Simulation summary

r2SCAN meta-GGA predicts that the ordered In0.5Ga1.5NSb(010) surface (Cm) (3.8 Å thin film) has a mean distance to the nearest neighbour of 2.090 Å, a distance between the film's outermost nuclei of 3.859 Å and a shortest distance between two atoms of 1.879 Å.